DFT (r2SCAN) predicts that CsHgPO4 [Pnma] has a zz component of the Cs electric-field-gradient tensor in its principal axis system of 2.54 ×10²¹ V/m², an EFG asymmetry parameter η at the Cs site of 0.02, a Cs quadrupolar coupling magnitude of 0.211 MHz, a highest NQR transition frequency for Cs of 0.045 MHz, a zz component of the P electric-field-gradient tensor in its principal axis system of -3.06 ×10²¹ V/m² and an EFG asymmetry parameter η at the P site of 0.82.
DFT (r2SCAN) predicts that trigonal EuBe₂P₂ [P3̄m1, trigonal] has an E_form of -0.85 eV per atom.
r2SCAN+U+rVV10 predicts that monoclinic KTlCoI₄ [P2₁/m, monoclinic] has a zz component of the Co electric-field-gradient tensor in its principal axis system of 1.15 ×10²¹ V/m², an EFG asymmetry parameter η at the Co site of 0.35, a Co quadrupolar coupling magnitude of 11.7 MHz and a highest NQR transition frequency for Co of 2.47 MHz.
r2SCAN+rVV10 predicts that cubic Ba₂AlPaS₆ [Fm3̄m, cubic] has an E above hull of 24 meV atom⁻¹, a cohesive energy Ec of 5.34 eV per atom, a density of 4.91 g/cm³ and a formation energy with SOC of -2.000 eV per atom.